Simulation summary

Formula; Symmetry; Method; Calculated bandgap energy [eV]; measured
O4SiZn2; Pnma; DFT-HSE06; 4.68; O4SiZn2 (willemite, R-3): band gap 5.4 eV